First-principles data

Crystal; Space group; Case; Theory; Remark; Surface energy γ [J/m2]
HgCd₂SeTe₂ (010); Imm2, #44; film thickness 9.2 Å; PET-MAD-S 1.6+D3(BJ) (machine-learned potential); -; 0.36
AlGaB₂N₄ (11-20); P3m1, #156; film thickness 7.2 Å; GGA-PBE; doubtful: it includes the strain energy of another functional's geometry; 0.67